{"formula": "Be2TeS", "sg": "I-42d", "case": "vanadium incorporated on the Be sublattice, in the growth limit that most favours this defect", "xc": "r²SCAN with HSE06 band edges", "remark": "further charges may be stable", "formation energy with Fermi level in mid gap [eV]": 1.30}
{"formula": "CdAg2GeTe3Se", "sg": "Cm", "case": "Te_{Se} defect, in the growth limit that most favours this defect", "xc": "r²SCAN+rVV10 with HSE06 band edges", "formation energy with Fermi level in mid gap [eV]": -0.06}
{"formula": "Al3AgAs2Se2", "sg": "P-4m2", "case": "V_{Ag} defect, in the growth limit that most favours this defect", "xc": "r²SCAN with HSE06 band edges", "remark": "further charges may be stable", "formation energy with Fermi level in mid gap [eV]": 0.03}
{"formula": "CuBaSeF", "sg": "P4/nmm", "case": "Cu_{Ba} defect, in the growth limit that most favours this defect", "xc": "r²SCAN with HSE06 band edges", "formation energy with Fermi level in mid gap [eV]": 1.57}
{"formula": "SnMgP2", "sg": "I-42d", "case": "H_{i} defect, in the growth limit that most favours this defect", "xc": "r²SCAN with HSE06 band edges", "formation energy with Fermi level in mid gap [eV]": 1.41}
{"formula": "3C-SiC", "sg": "F-43m", "case": "Er on C's site, in the growth that favours it most", "xc": "r²SCAN with HSE06 band edges", "remark": "further charges may be stable", "formation energy with Fermi level in mid gap [eV]": 9.92}
{"formula": "Bi2P4O13", "sg": "C2/c", "case": "Mg_{Bi} defect, in the growth limit that most favours this defect", "xc": "r²SCAN with HSE06 band edges", "remark": "further charges may be stable", "formation energy with Fermi level in mid gap [eV]": 0.79}
{"formula": "In2ZnSe2S2", "sg": "P1", "case": "In_{Zn} defect, in the growth limit that most favours this defect", "xc": "r²SCAN+rVV10 with HSE06 band edges", "formation energy with Fermi level in mid gap [eV]": -0.29}
{"formula": "zinc thiogallate", "sg": "P-42m", "case": "Zn_{Ga} defect, in the growth limit that most favours this defect", "xc": "r²SCAN with HSE06 band edges", "remark": "further charges may be stable", "formation energy with Fermi level in mid gap [eV]": 0.36}
{"formula": "SrBa2TeO6", "sg": "R-3", "case": "K_{Ba} defect, in the growth limit that most favours this defect", "xc": "r²SCAN with HSE06 band edges", "remark": "further charges may be stable", "formation energy with Fermi level in mid gap [eV]": -0.67}
{"formula": "K4GeSe4", "sg": "P-43n", "case": "Ge vacancy, site 6c at 0.25 0.5 0, in the growth that favours it most", "xc": "r²SCAN+rVV10 with HSE06 band edges", "remark": "further charges may be stable", "formation energy with Fermi level in mid gap [eV]": 1.57}
{"formula": "TiAl4O8", "sg": "C2/m", "case": "N_{O} defect, Wyckoff 4i, x = 0.44, y = 0, z = 0.08, growth conditions giving the defect its lowest formation energy", "xc": "r²SCAN with HSE06 band edges", "remark": "further charges may be stable", "formation energy with Fermi level in mid gap [eV]": 2.42}
{"formula": "BiLuO3", "sg": "Pnma", "case": "H_{i} defect, in the growth limit that most favours this defect", "xc": "r²SCAN with HSE06 band edges", "formation energy with Fermi level in mid gap [eV]": 0.93}
{"formula": "cadmium cyanamide", "sg": "R-3m", "case": "Mg_{Cd} defect, μi fixed by the host's decomposition phases", "xc": "r²SCAN with HSE06 band edges", "remark": "further charges may be stable", "formation energy with Fermi level in mid gap [eV]": 0.00}
{"formula": "In3Sc2YSe6", "sg": "C2/m", "case": "V_{Y} defect, in the growth limit that most favours this defect", "xc": "r²SCAN+rVV10 with HSE06 band edges", "formation energy with Fermi level in mid gap [eV]": -0.54}
{"formula": "cristobalite-type BAsO4", "sg": "I-4", "case": "C on O's site, in the growth that favours it most", "xc": "r²SCAN with HSE06 band edges", "remark": "further charges may be stable", "formation energy with Fermi level in mid gap [eV]": 6.29}